Computed values

rhombohedral Bi₂Te₃, Kᵢ center; DD-RSH-CAM; shortest K–Te bond length, q = +1 3.15 Å
zinc-blende ZnTe, Kᵢ center; DD-RSH-CAM (remark: this charge state isn't settled); shortest K–Te bond length, q = -1 3.01 Å